{"compound": "tantalum adatom layer on the silicon-terminated TaSi2(10-12) surface", "system": "1.53 nm² surface supercell", "method": "rev-vdW-DF2", "remark": "the surface itself rearranges; may be far too high, as forms that rebuild the surface were set aside", "work function (17.0 per nm²) [eV]": 4.29, "mean Bader charge per adsorbate (17.0 per nm²) [e]": 0.27, "work function (17.7 per nm²) [eV]": 4.36, "mean Bader charge per adsorbate (17.7 per nm²) [e]": 0.24}
{"compound": "single Sb atom on S-deficient freestanding monolayer 1H-NbS2, one S atom removed from the top surface", "system": "landing site when arriving from above, periodic 47-atom sheet", "method": "rev-vdW-DF2", "work function (on the atom's side) [eV]": 5.84}
{"compound": "adsorbed layer of I atoms on Al/Ni-terminated NiAl(110)", "system": "0.94 nm² surface supercell", "method": "rev-vdW-DF2", "work function (7.5 per nm²) [eV]": 4.77, "mean Bader charge per adsorbate (7.5 per nm²) [e]": -0.46, "work function (8.5 per nm²) [eV]": 5.38, "mean Bader charge per adsorbate (8.5 per nm²) [e]": -0.45}
{"compound": "Ir", "space_group": "Fm-3m", "system": "freestanding 1.22-nm-diameter nanowire oriented along the [111] direction, 55 atoms per period", "method": "PBEsol on rescaled r2SCAN geometries", "remark": "this method missed its lab check on elements' work functions", "work function [eV]": 5.05}
{"compound": "NH2(ads) on Pt(111)", "system": "1.29 nm² surface supercell", "method": "rev-vdW-DF2", "work function (0.8 per nm²) [eV]": 5.44, "mean Bader charge per adsorbate (0.8 per nm²) [e]": -0.12, "work function (3.1 per nm²) [eV]": 4.11, "mean Bader charge per adsorbate (3.1 per nm²) [e]": -0.16, "work function (4.7 per nm²) [eV]": 3.43, "mean Bader charge per adsorbate (4.7 per nm²) [e]": -0.19}
{"compound": "Cu(111) surface carrying 9.1 adsorbed nitrogen atoms per nm², with no termination before adsorption", "system": "surface unit cell of 0.66 nm²", "method": "rev-vdW-DF2//r2SCAN+rVV10", "remark": "a rebuilt layer, which a real surface needn't reach; r2SCAN+rVV10 missed its lab check on level shifts", "work function [eV]": 5.20, "change in work function from the unmodified surface [eV]": 0.14}
{"compound": "NbP", "space_group": "I41md", "system": "free-standing 0.44 nm thick (112) film, 4 atomic layers, unlike faces with the top one Nb-terminated", "method": "DFT (r2SCAN)", "remark": "this method missed its lab check on elements' work functions; counted from a Fermi level inside its gap", "work function (mean of the top and bottom faces) [eV]": 4.55}
{"compound": "Mo", "space_group": "Im-3m", "system": "isolated 0.73 nm thick (111) slab, 8 layers of atoms, upper face decorated with ordered hydrogen adatoms at an areal density of 5.8 nm⁻²", "method": "PBEsol on rescaled r2SCAN geometries", "remark": "this method missed its lab check on elements' work functions", "work function (mean of the top and bottom faces) [eV]": 4.13}
{"compound": "NH2 adsorbed on PtSi(011) with Si termination (axes b < a < c)", "system": "1.58 nm² surface supercell", "method": "rev-vdW-DF2", "work function (0.6 per nm²) [eV]": 4.78, "mean Bader charge per adsorbate (0.6 per nm²) [e]": -0.71, "work function (2.5 per nm²) [eV]": 4.16, "mean Bader charge per adsorbate (2.5 per nm²) [e]": -0.72, "work function (5.1 per nm²) [eV]": 3.74, "mean Bader charge per adsorbate (5.1 per nm²) [e]": -0.73}
{"compound": "MoP", "space_group": "P-6m2", "system": "isolated 1.11 nm thick (0001) slab, 7 atomic layers, Mo-terminated on both sides, ordered N adlayer of 5.5 atoms/nm² on the top surface", "method": "PBEsol on rescaled r2SCAN geometries", "remark": "this method missed its lab check on elements' work functions", "work function (mean of the top and bottom faces) [eV]": 4.51}
{"compound": "adlayer of NH on the Si termination of NiSi2(111)", "system": "1.15 nm² surface supercell", "method": "rev-vdW-DF2", "remark": "the surface itself rearranges; lies above a mixture of thinner and denser layers in rev-vdW-DF2", "work function (5.2 per nm²) [eV]": 4.00, "mean Bader charge per adsorbate (5.2 per nm²) [e]": -1.35, "work function (7.8 per nm²) [eV]": 3.65, "mean Bader charge per adsorbate (7.8 per nm²) [e]": -1.36}
{"compound": "adlayer of CH3C on the Al termination of Al3Ta(110)", "system": "1.4 nm² surface supercell", "method": "rev-vdW-DF2", "remark": "lies above a mixture of thinner and denser layers in rev-vdW-DF2", "work function (5.0 per nm²) [eV]": 3.91}
{"compound": "coherently strained Co on Pd(100)", "system": "3 ML film", "method": "r2SCAN+rVV10", "remark": "the slab's magnetism may be an artefact", "work function [eV]": 4.06, "shortest distance from the first layer to substrate Pd [Å]": 2.59, "Bader charge per atom of the first layer [e]": 0.21, "magnitude of the top layer's Hirshfeld spin moment per atom [μB]": 2.00, "top layer's d-band centre relative to the Fermi level [eV]": -1.79}
{"compound": "WC", "space_group": "P-6m2", "system": "isolated 1.85 nm thick (0001) slab, atomic layers: 13, termination: W on both faces", "method": "DFT (r2SCAN)", "remark": "this method missed its lab check on elements' work functions", "work function [eV]": 5.13}
{"compound": "coherently strained Fe on Zn(0001)", "system": "2 ML film", "method": "r2SCAN+rVV10", "work function [eV]": 5.11, "shortest distance from the first layer to substrate Zn [Å]": 2.62, "Bader charge per atom of the first layer [e]": 0.06, "magnitude of the top layer's Hirshfeld spin moment per atom [μB]": 2.91, "top layer's d-band centre relative to the Fermi level [eV]": -1.14}
{"compound": "adlayer of RhCp on Rh(211)", "system": "1.78 nm² surface supercell", "method": "rev-vdW-DF2", "work function (2.2 per nm²) [eV]": 3.92, "mean Bader charge per adsorbate (2.2 per nm²) [e]": -0.07, "work function (2.8 per nm²) [eV]": 3.86, "mean Bader charge per adsorbate (2.8 per nm²) [e]": -0.02, "work function (3.4 per nm²) [eV]": 3.78, "mean Bader charge per adsorbate (3.4 per nm²) [e]": -0.02}